HSE06+D3 predicts that a two-dimensional structure of Pt3VS4Se4 in Pm, no. 6 (1 layer) has a mean nearest-neighbor separation of 2.395 Å, a thickness between the outermost atoms of 3.119 Å, an a-axis lattice constant of 3.554 Å and a b of 11.97 Å. DFT-PBEsol gives a (001) surface slab of Sn2RhCa (about 15 Å thick, with Pb for the outermost Sn) a mean nearest-neighbor separation of 2.765 Å, a thickness between the outermost atoms of 14.29 Å and a minimum distance d_min from a substitution site to any atom in the rest of the slab of 2.727 Å. HSE06+D3 gives a sheet of Na2HfI6 in R-3 (3 layers) a mean nearest-neighbor separation of 2.919 Å, a thickness between the outermost atoms of 17.01 Å and an average spacing between neighboring layers of 6.815 Å. DFT-PBEsol predicts that AgMn2Hf3(110) in P4/mmm, no. 123 (4.4 Å film) has a mean nearest-neighbor separation of 2.532 Å, a distance between the top and bottom atomic planes of the slab of 2.337 Å and a minimum nearest-neighbour distance of 2.453 Å.